Computed values

Task: estimate the r²SCAN result for ZrCo2Sn2 [Pmmn, #59].
Answer: shear modulus μ 59.8 GPa, Young's modulus 155 GPa, transverse contraction ratio 0.29, mass density 8.38 g/cm^3, bulk modulus −V(∂P/∂V) 125 GPa and A^U 0.31